We ran r²SCAN on a Zn atom (bonded to 4 O; 3.78 Å from the defect) at interstitial H (charge -1; as H on metal; nearest metals Zn at 1.6 Å, Zn at 1.8 Å, Zn at 3.3 Å, Ga at 3.4 Å and Ga at 3.7 Å) in amorphous InGaZnO4 of low density (5.24 g/cm³) (remark: not checked against measurements; a learned potential made the glass; usually not the lowest form at this charge; without the cell's charged background, about 0.2 eV higher per unit of positive charge; with the core hole its sign may differ) and found that its initial-state Zn 1s binding-energy shift (relative to its element's mean in the defect-free film) is 0.04 eV and its initial-state Zn 1s binding-energy shift (relative to the same atom without the defect) is 0.03 eV.